HSE12s run on Hf5 S8 Se2, sheet finished: ionisation energy = 6.84 eV
DFT (PBEsol) run on Fe1 Ir3 [Pm3̄m, #221], Sn_Ir, 1 in 24 (remark: doubtful) finished: density of states within about 0.4 eV of the Fermi energy = 1.091 states/eV per atom, spin polarization ratio near the Fermi energy = -1.51 %, net spin magnetisation per cell = 0.159 Bohr magnetons, maximum site-projected spin moment = 2.372 Bohr magnetons
r2SCAN meta-GGA run on Cd2 Se1 Te2 Zn1 (010) surface [Cm, #8], 8.8 Å film finished: γ_surf = 0.29 J m⁻²
HISS+SOC run on Cd1 Cl2 [Fdd2, #43] finished: reciprocal of the direction-averaged inverse hole effective mass = 1.230 m₀
r2SCAN meta-GGA run on Au1 Ca6 Zn5 (010) surface [Cmmm, #65], 15.3 Å film finished: workfunction = 3.16 eV
DFT (PBEsol) run on beta-Ga₂O₃, Ni_Ga (6-fold site), 8.33% Ni finished: net spin magnetisation per cell = 1 Bohr magnetons, maximum site-projected spin moment = 0.731 Bohr magnetons
r2SCAN meta-GGA run on Pb8 S4 Se3 Te1 [P1̄, #2], neutral V_Pb (site 2 of 4), 32-atom cell, from the pure elements finished: ΔEf = 2.41 eV
r2SCAN meta-GGA run on CsRbCd2P2 [P-3m1], Ge substituting for P, 1 in 8 finished: unit-cell parameter a = 4.432 Å, cell length c = 11.26 Å, mean distance between the dopant and its 3 nearest neighbours = 2.598 Å, per-atom volume change ΔV/V0 = 1.635 %
DFT (PBEsol) run on Ga1 In5 N6 [R3, #146], O_N (site 4 of 4), 1 in 12 finished: ΔE_sub = -2.18 eV
OFR2 run on TiTaGe [P31m] finished: density of states within about 0.4 eV of the Fermi energy = 0.774 states/eV per atom
r²SCAN-L run on Ag8 Au3 [C2/m, #12] finished: density of states within about 0.4 eV of the Fermi energy = 0.259 states/eV per atom
PBEsol+D3 run on Ca2 N2 Sr1 (112̄0) surface [P3̄m1, #164], 11.8 Å film finished: electron affinity χ = 1.03 eV
r2SCAN meta-GGA run on Mg1 O4 Sn3, sheet finished: ionisation energy = 5.27 eV
HSEsol run on Nb1 Rh1 (110) surface [Pmma, #51], 7.8 Å film finished: workfunction = 4.04 eV
r2SCAN meta-GGA run on S3 Se4 Zn7 [R3m, #160], Cl_Se (site 2 of 4), 1 in 12 finished: ΔE_sub = 1.58 eV
HSE06 hybrid DFT run on Ag2 Au3 In3 [C2/m, #12], Mg_In (next to 4 Ag and 6 Au), 1 in 9 finished: density of states within about 0.4 eV of the Fermi energy = 0.251 states/eV per atom
r2SCAN meta-GGA run on Ag3 In1 [C2/m, #12], neutral V_Ag (site 3 of 3), 32-atom cell, In-rich finished: ΔEf = 0.46 eV
DFT (PBEsol) run on Al15 Rh16 Sb1 [Fm3̄m, #225] finished: density of states within about 0.4 eV of the Fermi energy = 0.475 states/eV per atom
MACE-MPA-0 (machine-learned potential) run on Cu2ZnSiSe2Te2 [C2], Ge substituting for Si, 1 in 4 finished: ΔE_sub = 0.09 eV
PBEsol+SOC run on C1 Si2 [I4̄m2, #119], Ga_Si (next to 4 C), 1 in 20 finished: density of states within about 0.4 eV of the Fermi energy = 0.191 states/eV per atom
HSE03 run on Mo1 Re1 S4 [Cm, #8], sheet, 1 layer finished: calculated min. direct gap = 1.098 eV
HSE06 hybrid DFT run on Ba1 Ca1 Zn1 (010) surface [C2/m, #12], 8.8 Å film finished: density of states within about 0.2 eV of the Fermi energy = 0.815 states/eV per atom
r2SCAN meta-GGA run on As3 Ga5 N1 P1 [Imm2, #44] finished: reciprocal of the direction-averaged inverse hole effective mass = 0.136 m₀
DFT-LDA run on I1 O1 Sc1 [C2/m, #12] finished: reciprocal of the direction-averaged inverse hole effective mass = 0.709 m₀